First-principles data

We ran r2SCAN+D3(BJ)-ATM on Zr4Au4AlGa3 (space group P-43m) (remark: doubtful) and found that its mean electronic relative permittivity is 19.56 and its long-wavelength refractive index (mean over directions) is 4.423.

When the (101) surface of Ti6CBi2 (space group I4/mmm) (14.5 Å film) is calculated with HSE06 (remark: doubtful: it includes the strain energy of another functional's geometry), the surface energy is 1.17 J/m².

We ran r2SCAN+D4 on Na substituting for Ca in CaO2 (space group C2/c) (1 in 18) and found that its net spin moment of the cell is 1 μB and its largest spin moment on one atom is 0.099 μB.

When Ga2I3 (space group P21/c, No. 14) is calculated with PBEsol, the shortest distance between two atoms is 2.402 Å.